Computed values

amorphous Al2O3 with 7.2×10¹⁴ OH/cm², (cyclopentadienyl)indium adsorbed, at a gas pressure of 10 Pa, in a 1.11 nm² simulation cell; transition-state theory on r²SCAN+rVV10 (remark: not checked against measurements; one patch of a glass that a learned potential made; the adsorbed molecule has a nearly broken bond; the slab has a lower form); log10 of the equilibrium site occupancy (fraction of sites) by the intact molecule at 250 °C, neglecting reactions -4.1
amorphous SiO2 with 4.1×10¹⁴ OH/cm², reaction O-H* + SiMe3(NEt2) → O-SiMe3* + HNEt2 (SiMe3(NEt2) = (diethylamino)trimethylsilane), at a gas pressure of 10 Pa, in a 1.45 nm² simulation cell; transition-state theory on HSE06-D3(BJ)//r²SCAN+rVV10 (remark: r2SCAN+rVV10 missed its lab check on sticking probabilities; one patch of a glass that a learned potential made; the reference surface relaxed to a lower form; the slab has a lower form); base-10 logarithm of the reverse rate coefficient in s⁻¹ at 250 °C 0.6; log10 of the reaction probability per surface collision at 250 °C -2.3
LuNiGa4 [Cmcm], axes a < c < b; r2SCAN; cell parameter a 4.015 angstrom; lattice parameter b 14.901 angstrom; length of lattice vector c 6.537 angstrom
amorphous oxide with a metal composition of In:Ga:Zn = 1:2:1, O atom (neighbours In at 2.15 Å (which has 5 O), In at 2.17 Å (5 O), In at 2.18 Å (5 O), In at 2.19 Å (6 O); 2.79 Å from the defect) at an O vacancy (charge +1; the missing O was bonded to 2 In, 1 Ga and 1 Zn; nearest metals Zn at 2.1 Å, In at 2.2 Å, In at 2.3 Å, Ga at 2.5 Å and In at 3.3 Å); r2SCAN (remark: a learned potential made the glass; this form is never the stable one in HSE06); local s spin magnetization inside the PAW sphere 0.007 electrons; on-site p spin magnetisation within the PAW radius 0.037 electrons
gaseous RuF(CO)4, name: tetracarbonylfluororuthenium; r²SCAN-D4//ωB97X-D3(BJ) (remark: not checked against measurements); vertical IP 8.11 eV; adiabatic ionization potential 7.75 eV; vertical EA 2.06 eV; EA (adiabatic) 2.75 eV; vertical photodetachment energy of the anion 3.67 eV
gaseous Al(O)H, name: hydridooxoaluminium; ωB97X-D3(BJ); harmonic vibrational wavenumber (mode 1 of 4, in increasing order) 453 cm-1; harmonic vibrational wavenumber (mode 2 of 4, in increasing order) 453 cm-1; harmonic vibrational wavenumber (mode 3 of 4, in increasing order) 1113 cm-1; harmonic vibrational wavenumber (mode 4 of 4, in increasing order) 2036 cm-1
Pca2_1 ZrO2 (011) slab in vacuum (8 cation layers), P along c, adsorption of 2 OH⁻ on the P+ surface and 2 H⁺ on the P− surface per 38 Å²; r²SCAN+rVV10 (remark: not checked against measurements); cation Bader charge averaged over cation layer 7 (layer 1 at the positive polar face) 2.67 e; cation Bader charge averaged over cation layer 8 (layer 1 at the positive polar face) 2.61 e
the gas-phase dissociative ionization e⁻ + IrH2 → IrH + H⁺ + 2 e⁻; PBE0-D3(BJ)//ωB97X-D3(BJ) (remark: not checked against measurements); reaction threshold energy from thermochemistry at 0 K 16.62 eV
diamond cubic Si, F_i-O_i complex, charge 0, spin 1/2, about Cs symmetry, nucleus: O with 2 Si at 1.61 to 1.65 Å, part of the defect, 3.42 Å from the atom with the most spin; PBEsol on HSE06 geometries (remark: this charge is never the stable one); ¹⁷O isotropic hyperfine coupling constant -1.86 MHz; ¹⁷O dipolar hyperfine coupling T (A∥ = a_iso + 2T) -0.36 MHz; eQV_zz/h at the ¹⁷O nucleus -4.00 MHz; net unpaired spin inside the atomic Voronoi polyhedron 0.005 electrons
Al3Zr [I4/mmm], site-exchange disorder, D0₂₃-type, degree of long-range order 0.90 on a scale from 0 (random) to 1 (ordered); r²SCAN on PBEsol geometries; density of states at the Fermi level 0.31 states/(eV atom); excess energy per atom over the defect-free crystal 0.073 eV atom⁻¹
initially bare Cu(100), after adsorbing 23.7 H per nm², 1.01 nm² cell; rev-vdW-DF2//r²SCAN+rVV10 (remark: a rebuilt layer, which a real surface needn't reach; r2SCAN+rVV10 missed its lab check on level shifts); φ 5.09 eV; ΔWF vs. unmodified surface 0.33 eV
gaseous TaF5(py), py: pyridine; PBE0-D3(BJ); total dipole moment 7.25 D; HOMO eigenvalue -8.81 eV; theoretical E_gap (HOMO-LUMO) 6.39 eV; zero-point vibrational energy 269.8 kJ/mol; standard absolute molar entropy, 298 K 467 J/(mol K); harmonic ν̃ of the most intense IR band 635 cm-1
gaseous SiH2(NH2), name: amidodihydridosilicon; ωB97M-V without VV10//ωB97X-D3(BJ); permanent electric dipole moment 1.51 D
polar orthorhombic (Pca21) HfO2 with Ba on 3.12% of the cation sites and compensating vacancies on 1.56% of the O sites, on a (111) polar-phase template at +3% epitaxial strain, in its own energetically favored orientation, one Hf31BaO63 quasirandom configuration; PBEsol (remark: not checked against measurements); shortest lattice parameter of the pseudocubic cell 5.086 angstrom; bpc (apc ≤ bpc ≤ cpc) 5.115 angstrom; largest pseudocubic lattice parameter 5.322 angstrom
B substituting for one Ta atom at a depth of 3.3 Å in Si-terminated TaSi2(10-12), off-site relaxation of B; r²SCAN+rVV10 on rescaled rev-vdW-DF2 geometries (remark: the same calculation in rev-vdW-DF2 missed its lab check on pure metals; metastable, as the impurity lies lower away from the site); energy change on replacing one tantalum atom with boron drawn from gaseous BH3 less 3/2 H2, the removed atom going to solid tantalum 3.06 eV
SiClN(C(CH3)(NCH3))(CH3) adsorbed on Si-terminated CoSi2(111); RPBE//rev-vdW-DF2 (remark: the same calculation in rev-vdW-DF2 missed its lab check); ΔEf (references: CH4(g), NH3(g), SiH4(g), HCl(g), H2(g)) 3.81 eV